Calculated properties

Cd1 S1 Se2 Zn2 (Cm, no. 8), uniaxially strained by +2% along [100]
functional: rev-vdW-DF2
elastic strain energy: 2.999 meV per atom
tension-positive uniaxial stress: 1.554 GPa

S2 Sc2 Se1 (Immm, no. 71), uniaxially strained by +1% along [001]
functional: LDA
elastic strain energy: 0.395 meV per atom
tension-positive uniaxial stress: 0.677 GPa

Cu1 Hf1 In1 Pd1 (F-43m, no. 216), +4.5% (110) biaxial strain
functional: SevenNet-l3i5 (machine-learned potential)
elastic strain energy: 28.51 meV per atom
average in-plane stress (tensile positive): 5.543 GPa

MnRe3Ga4Si4 (I4mm), +3% uniaxial strain along [110]
functional: r2SCAN
elastic strain energy: 11.60 meV per atom
tension-positive uniaxial stress: 9.195 GPa